intermetallic Au₅Zn₃ (space group #123) by DFT (r2SCAN) → density 15.21 g/cm³, mean distance to the nearest neighbour 2.696 Å, lattice constant a 3.239 Å, lattice constant c 12.29 Å, mean distance from the Zn site to its 10 nearest neighbours 2.799 Å
intermetallic Ru₂Co₂Ag (space group #107) by DFT-PBEsol → density 11.15 g/cm³, mean distance to the nearest neighbour 2.493 Å, lattice constant a 2.611 Å, lattice constant c 18.69 Å, mean distance from the Ag site to its 12 nearest neighbours 2.737 Å
Zn3Be2S4Se (space group I-4m2) by DFT (r2SCAN) → density 3.884 g/cm³, mean distance to the nearest neighbour 2.247 Å, lattice constant a 3.692 Å, lattice constant c 26.43 Å, mean distance from the Be site to its 4 nearest neighbours 2.205 Å
lutetium indium aluminum oxide LuInAl₂O₆ (space group #123) by DFT (r2SCAN) → density 7.463 g/cm³, mean distance to the nearest neighbour 1.979 Å, lattice constant a 5.171 Å, lattice constant c 3.659 Å, mean distance from the In site to its 12 nearest neighbours 2.590 Å
Ti₃S₄Te₂ (space group #156) by r²SCAN+D3(BJ) → density 4.489 g/cm³, mean distance to the nearest neighbour 2.492 Å, lattice constant a 3.515 Å, lattice constant c 18.22 Å, mean distance from the Ti site to its first shell of neighbours 2.416 Å
barium calcium mercury arsenide BaCaHgAs₂ (space group #36) by hybrid DFT (HSE06) → density 6.179 g/cm³, mean distance to the nearest neighbour 2.889 Å, lattice constant a 4.450 Å, lattice constant c 7.162 Å, mean distance from the Hg site to its 4 nearest neighbours 2.768 Å
intermetallic Ta₃Mo₄ (space group #107) by DFT (r2SCAN) → density 13.27 g/cm³, mean distance to the nearest neighbour 2.759 Å, lattice constant a 3.204 Å, lattice constant c 22.59 Å, shortest distance from Mo to another atom 2.737 Å
gallium oxide Ga₂O₃ (space group #62) by hybrid DFT (HSE06) (remark: doubtful: a label or description may not fit the structure that was computed) → density 5.077 g/cm³; vs measured: Ga2O3 (α (corundum), R-3c): density 6.4762 g/cm³ (297 K, X-ray density)
intermetallic AgNi₃In (space group #2) by DFT-PBEsol → density 9.707 g/cm³, mean distance to the nearest neighbour 2.499 Å, lattice constant a 4.667 Å, lattice constant b 4.899 Å, lattice constant c 6.598 Å, mean distance from the Ni site to its first shell of neighbours 2.609 Å
RuPdCo (space group P3m1) by DFT-PBEsol → density 11.38 g/cm³, mean distance to the nearest neighbour 2.561 Å, lattice constant a 2.672 Å, lattice constant c 12.57 Å, mean distance from the Pd site to its 12 nearest neighbours 2.652 Å
In₃BP₄ (space group #44) by DFT (r2SCAN) → density 4.340 g/cm³, mean distance to the nearest neighbour 2.297 Å, lattice constant a 3.825 Å, lattice constant b 11.95 Å, lattice constant c 8.020 Å, mean distance from the P site to its first shell of neighbours 2.415 Å
CaTa₂Sb₂O₁₁ (space group #8) by DFT (r2SCAN) → density 5.693 g/cm³, mean distance to the nearest neighbour 1.902 Å, lattice constant a 9.247 Å, lattice constant b 5.890 Å, lattice constant c 9.169 Å, β of the conventional cell 106.3 °
TaPtSe4 (space group C2/c) by r²SCAN+D3(BJ) → density 8.454 g/cm³, mean distance to the nearest neighbour 2.547 Å, lattice constant a 12.59 Å, lattice constant b 7.258 Å, lattice constant c 11.89 Å, β of the conventional cell 90.09 °
NaFeAs2O6 (space group R3) by hybrid DFT (HSE06) (remark: not the ground state) → density 4.282 g/cm³, mean distance to the nearest neighbour 1.844 Å, lattice constant a 5.062 Å, lattice constant c 17.02 Å, mean distance from the As site to its 6 nearest neighbours 2.212 Å
CaSnCd2O4 (space group Pm) by DFT-PBEsol → density 5.590 g/cm³, mean distance to the nearest neighbour 2.152 Å
BeMgGe₂P₄ (space group #82) by DFT (r2SCAN) → density 3.189 g/cm³, mean distance to the nearest neighbour 2.281 Å, lattice constant a 5.424 Å, lattice constant c 10.71 Å, mean distance from the Mg site to its 4 nearest neighbours 2.471 Å